first intermediate in the aqueous cleavage of the Ge-N bond of GeF3-NHGe(OH)3 (a cluster model of the oxidised surface of a nitride of Ge) by HCl, 3 further explicit waters, etchant at 1 mol/L, its parts already together, associative path; at this point: adduct
functional: B3LYP-D4/C-PCM
Ge-N distance (bond to the leaving group): 1.843 Å
Ge-Cl distance (new bond): 2.188 Å
angle between the new bond and the bond to the leaving group: 125 degrees